When PtTaNbTe6 (#8) is calculated with LDA, the electronic density of states near the Fermi level (within about 0.4 eV) is 0.319 states/eV per atom.
We ran r²SCAN on PdNi4Cu3 (P2/c) and found that its electronic density of states near the Fermi level (within about 0.4 eV) is 0.868 states/eV per atom, its degree of spin polarisation around EF is -62.63 % and its largest atomic spin magnetic moment is 0.718 μ_B.
We ran PBEsol on HfSc2Ru4In (#12) and found that its electronic density of states near the Fermi level (within about 0.4 eV) is 0.775 states/eV per atom and its ΔE_mix vs. R-3m Hf3Ru4In and R-3m Sc3Ru4In is -22.26 meV/atom.
We ran r²SCAN on Co_Ni in SrNi4Cu8 (#12) (1 out of 8) and found that its electronic density of states near the Fermi level (within about 0.4 eV) is 0.564 states/eV per atom, its degree of spin polarisation around EF is -9.75 %, its total spin magnetic moment of the cell is 1.982 μ_B and its largest atomic spin magnetic moment is 1.676 μ_B.
We ran PBEsol on Li_Ag (site 1 of 2) in Ag2GaSnSe4 (#82) (1 out of 10) and found that its electronic density of states near the Fermi level (within about 0.4 eV) is 0.305 states/eV per atom.
We ran rVV10 on Zn_Cu in LaCu2Sb2S2O4 (#69) (1 out of 6) and found that its electronic density of states near the Fermi level (within about 0.4 eV) is 0.332 states/eV per atom.
We ran PBEsol on Ca2Ir2Al3 (C2/m) and found that its electronic density of states near the Fermi level (within about 0.4 eV) is 0.468 states/eV per atom.
When Hf_Nb in Nb4Mo5 (#139) (1 out of 12) is calculated with HSE06, the electronic density of states near the Fermi level (within about 0.4 eV) is 0.519 states/eV per atom.
We ran AM05 on V6RhNi (Pm-3) and found that its electronic density of states near the Fermi level (within about 0.4 eV) is 1.132 states/eV per atom.
When In substituting for Si in Zr2MoSi2 (P4/mbm) (1 in 12) is calculated with HSE06, the electronic density of states near the Fermi level (within about 0.4 eV) is 0.287 states/eV per atom.
We ran r2SCAN+rVV10 on Bi_Sb (9-fold site) in Ti2SiSb3 (#115) (1 out of 12) and found that its electronic density of states near the Fermi level (within about 0.4 eV) is 0.382 states/eV per atom.
When Se_Te (site 1 of 2) in Y4SiGeTe2 (#10) (1 out of 8) is calculated with r²SCAN, the electronic density of states near the Fermi level (within about 0.4 eV) is 0.164 states/eV per atom.
When Ge_Si in TaMn2Si (#225) (1 out of 8) is calculated with HSE12 (remark: doubtful: the cells may be in different spin or electronic states, so their differences needn't come from the stated change), the electronic density of states near the Fermi level (within about 0.4 eV) is 0.147 states/eV per atom and the largest atomic spin magnetic moment is 0.755 μ_B.
When Ti6C5O (C2/m) is calculated with LDA, the electronic density of states near the Fermi level (within about 0.4 eV) is 0.282 states/eV per atom.
We ran PBEsol on neutral vanadium on the Fe site (site 2 of 6) in VFe14Ir (#65) (32-atom host supercell) (remark: doubtful) and found that its electronic density of states near the Fermi level (within about 0.4 eV) is 0.808 states/eV per atom, its degree of spin polarisation around EF is 10.11 %, its total spin magnetic moment of the cell is 57.38 μ_B and its largest atomic spin magnetic moment is 2.445 μ_B.
We ran PBEsol on B_Te (site 2 of 2) in mitrofanovite Pt3Te4 (#166) (1 out of 16) and found that its electronic density of states near the Fermi level (within about 0.4 eV) is 0.354 states/eV per atom.
We ran HSE06 on Ni3Pt5Pd6Al2 (#5) (remark: doubtful) and found that its electronic density of states near the Fermi level (within about 0.4 eV) is 0.355 states/eV per atom.
We ran r2SCAN+SOC on neutral V_Ag (5-fold site) in Ba2MgAg3Sn4 (#115) (30-atom host supercell) and found that its electronic density of states near the Fermi level (within about 0.4 eV) is 0.449 states/eV per atom.
We ran OFR2 on MgIrO4 (#14) and found that its electronic density of states near the Fermi level (within about 0.4 eV) is 0.660 states/eV per atom.
We ran PBEsol on CoPt3Ni2Al6 (#12) (remark: not the ground state) and found that its electronic density of states near the Fermi level (within about 0.4 eV) is 0.437 states/eV per atom, its degree of spin polarisation around EF is -9.26 % and its largest atomic spin magnetic moment is 0.768 μ_B.
When neutral V_Zn in FeZn2Al6 (#189) (27-atom host supercell) is calculated with LDA, the electronic density of states near the Fermi level (within about 0.4 eV) is 0.500 states/eV per atom.
We ran r2SCAN+rVV10 on Cr3Mn3Te8 (#166) and found that its electronic density of states near the Fermi level (within about 0.4 eV) is 0.220 states/eV per atom, its degree of spin polarisation around EF is 99.58 % and its largest atomic spin magnetic moment is 4.396 μ_B.
We ran HSE06 on neutral V_Zn in SrIrZnO5 (#15) (32-atom host supercell) and found that its electronic density of states near the Fermi level (within about 0.4 eV) is 0.110 states/eV per atom, its degree of spin polarisation around EF is 98.90 %, its total spin magnetic moment of the cell is 10 μ_B and its largest atomic spin magnetic moment is 1.021 μ_B.
We ran SG4 on Ag_Rh in YRh4B4 (#137) (6.25% Ag substitution) and found that its electronic density of states near the Fermi level (within about 0.4 eV) is 0.392 states/eV per atom.
We ran r²SCAN on Sc_Pd in L12 FePd3 (#221) (1 out of 24) and found that its electronic density of states near the Fermi level (within about 0.4 eV) is 0.721 states/eV per atom, its degree of spin polarisation around EF is -49.40 %, its total spin magnetic moment of the cell is 33.68 μ_B and its largest atomic spin magnetic moment is 3.494 μ_B.
We ran HSE06 on neutral V_O (site 1 of 3) in NaSrTa2O6 (#65) (30-atom host supercell) and found that its electronic density of states near the Fermi level (within about 0.4 eV) is 0.173 states/eV per atom.
We ran r²SCAN on Hf6FeSn2 (P-62m) and found that its electronic density of states near the Fermi level (within about 0.4 eV) is 0.794 states/eV per atom.
We ran r²SCAN on neutral Nb_Hf (site 3 of 3) in Hf3Nb3TiC7 (#8) (42-atom host supercell) and found that its electronic density of states near the Fermi level (within about 0.4 eV) is 0.256 states/eV per atom.
When W2MoAl3N6 (P3m1) is calculated with PBEsol, the electronic density of states near the Fermi level (within about 0.4 eV) is 0.398 states/eV per atom, the largest atomic spin magnetic moment is 0.000 μ_B and the degree of spin polarisation around EF is -0.61 %.
When neutral Sb_i in HfZrSbAs (#164) (32-atom host supercell) is calculated with r2SCAN+SOC, the electronic density of states near the Fermi level (within about 0.4 eV) is 0.380 states/eV per atom.
We ran PBEsol on Ta3MoC2 (#156) and found that its electronic density of states near the Fermi level (within about 0.4 eV) is 0.333 states/eV per atom.
We ran r²SCAN on neutral V_Se (next to 3 Ag, 1 As and 2 Sn) in Ag2SnAsSe4 (#1) (32-atom host supercell) and found that its electronic density of states near the Fermi level (within about 0.4 eV) is 0.273 states/eV per atom.